Simulation summary

With HSE06 hybrid DFT, we obtain for monoclinic Li2MgSiS2Te2 [#5] a theoretical band gap of 3.10 eV.
With HSE06 hybrid DFT, we obtain for MnNi8Pt2Pd [Amm2] a theoretical band gap of 0.00 eV.